Q: What does r2SCAN+rVV10 give for a rutile TiO2 supercell (12 formula units) containing 1 oxygen vacancy and 2 Al substituting for Ti (most stable of the configurations tested, unstressed) (remark: not checked against measurements)?
A: The energy relative to 0.833 rutile TiO2 + 0.083 corundum Al2O3 is 154.6 meV per formula unit.